Calculated properties

Crystal & Symmetry & Functional & Volume per atom [Å³/atom] \\
\hline
BaNd$_{2}$FeO$_{5}$ (barium neodymium iron oxide) & I4/mcm & r²SCAN+U & 14.9 \\
YPt$_{4}$Al intermetallic & P6$_{3}$mc & r2SCAN & 16.9 \\